First-principles data

## Mn2NiAl [F-43m]
r2SCAN results
bulk modulus: 112 GPa

## YCu16In8B7Se32 [P-4], temperature: 300
r2SCAN results
lattice thermal conductivity in its best direction at 300 K by the Boltzmann equation in r2SCAN: 1.01 W/(m K)
mean lattice thermal conductivity with one isotope of each element at 300 K by the Boltzmann equation in r2SCAN: 1.00 W/(m K)
share of the heat-carrying phonons' scattering that is by four-phonon collisions at 300 K by the Boltzmann equation in r2SCAN: 15.2 %
free path beyond which half of the heat is carried at 300 K by the Boltzmann equation in r2SCAN: 49.1 nm
lattice thermal conductivity along a at 300 K by the Boltzmann equation in r2SCAN: 0.96 W/(m K)
lattice thermal conductivity along b at 300 K by the Boltzmann equation in r2SCAN: 0.96 W/(m K)